Task: estimate the r2SCAN with hybrid band edges result for an a-Mg0.6Zr0.4O1.4/Ge7Sn stack (remark: a learned potential made the glass; this method failed its lab check).
Answer: electron barrier 2.922 eV and hole barrier 3.078 eV

Task: estimate the r2SCAN with HSE06 band edges result for Mg5Ga2 on Si(110) (remark: this method failed its lab check).
Answer: electron barrier 0.55 eV and hole barrier 0.56 eV